First-principles data

r2SCAN+rVV10 predicts that polar orthorhombic HfO<sub>2</sub> (space group 29) with cation-site La at 6.25% and compensating O vacancies on 1.56% of the O sublattice ((001) film at 0% biaxial strain, one quasi-random Hf30La2O63 cell) has an average transverse effective charge Z*<sub>T</sub> of La of 4.29 e, an average transverse effective charge Z*<sub>T</sub> of Hf of 5.18 e and an average transverse effective charge Z*<sub>T</sub> of O of -2.60 e.